Simulation summary

formula & space group & case & functional & theoretical max. energy gap near EF [eV] & theoretical energy gap between occupied and unoccupied states [eV] \\
\hline
TlGeI3 & Pnma & - & HSE06 & 2.581 & 2.581 \\
Ca5ZnO6 & C2/m & Hg substituting for Zn, 1 in 4 & DD-PBE0 & 5.004 & 5.004 \\